A lithium substitutional on silicon (LiSi) in β-silicon nitride [#176] was studied in DD-RSH-CAM, where its emission FWHM at 300 K for electron capture in charge state -2 equals 0.76 eV. A molybdenum substitutional on gallium (MoGa) in Al₇GaN₈ [#8] (alloy with an ordered atomic arrangement) was studied in HSE06, where its emission FWHM at 300 K for electron capture in charge state +2 equals 0.65 eV.